Q: What does WC give for ordered In0.5Ga0.5S (Pmn21, #31) (remark: doubtful: it includes the strain energy of another functional's geometry)?
A: The alloy formation enthalpy from the Pnnm parent compounds InS and GaS is 8.509 meV atom⁻¹.